At the r2SCAN level, Na₆O₇Ti₂ [P2/c, no. 13] shows a formation energy of -2.43 eV per atom.

At the r2SCAN level, Ti3SnC [Cmcm] shows a formation energy of -0.71 eV per atom.

At the rev-vdW-DF2 level, NbTe₅ [Cmcm, no. 63] shows a formation energy of -0.20 eV per atom.

According to r2SCAN, CuMnZr₄ [P4/mcc, no. 124] has a formation energy of -0.05 eV per atom.